| compound | symmetry | method | energy separation between the two highest valence bands [eV] |
|---|---|---|---|
| NaHIBr | Cm | r2SCAN+rVV10 | 0.01 |